Calculated properties

We ran WC on a neutral O vacancy in cubic double perovskite Ba₂MgReO₆ (30 atoms per supercell) and found that its M_tot per cell is 4.535 μB and its largest local magnetic moment (spin contribution) is 1.541 μB.